First-principles data

r2SCAN+rVV10 on rescaled rev-vdW-DF2 geometries run on Sb substituting for one Si atom at a depth of 2.1 Å in Sc-terminated ScSi(010), cell axes ordered c < a < b (remark: the same calculation in rev-vdW-DF2 missed its lab check on pure metals; reference state: run without spin, though it may be magnetic) finished: E_seg (vs. equivalent site 5.4 Å deep, negative when this site is preferred) = -0.03 eV
RPBE on r2SCAN geometries run on Pt [Fm-3m], Cr on Pt's site at the coherent twin boundary on (111) (remark: not checked against measurements) finished: segregation energy at the site closest to the fault plane (negative = bound) = 0.044 eV, ΔE_seg (most favorable site near the fault, negative = segregation favored) = -0.023 eV
PBEsol on r2SCAN geometries run on ZnS [F-43m], Cd on Zn's site at the intrinsic stacking fault on (111), charge 0 (remark: not checked against measurements) finished: segregation energy at the site closest to the fault plane (negative = bound) = -0.020 eV
rev-vdW-DF2 run on one palladium atom incorporated on the cobalt sublattice of CoSi at 0.1 Å below the Co/Si-terminated (100) face (remark: this method missed its lab check on pure metals) finished: E_seg (vs. equivalent site 4.3 Å deep, negative when this site is preferred) = -1.30 eV